Simulation summary

Calculations on Hf2LiN3(131) (space group C2/m) with r2SCAN meta-GGA yield a valence band maximum below the vacuum level of 4.3 eV.
With r2SCAN meta-GGA, we obtain for O5Ta2(110) (space group Pmmn) a valence band maximum below the vacuum level of 6.8 eV.